Simulation summary

Compound, Symmetry, Method, Computed energy band gap [eV], lab value
α-sodium closo-dodecaborate, -, HSE, 6.8, -
Hf4Al4C7, P-3m1, r²SCAN, 0.0, -
trigonal Ba₃FeNb₂O₉, "P-3m1, #164", r²SCAN, 0.0, -
As2O3, P21, HSE, 4.3, As2O3 (phase not stated): band gap 4.0 eV (approximate value)
rhombohedral Tl₆TeO₁₂, "R-3, #148", r²SCAN, 0.1, -
rhombohedral BiAlO₃, "R3c, #161", G0W0 with spin-orbit coupling, 3.9, -
monoclinic Rb₃AlO₃, "C2/m, #12", HSE, 4.3, -
tetragonal MnNi₂, "I4₁/amd, #141", r²SCAN, 0.0, -